According to PET-MAD-S 1.6 (machine-learned potential), Nb3Mo7 (space group C2/m) has a min. optical phonon freq. at Γ (imag. as negative) of 131.2 cm⁻¹.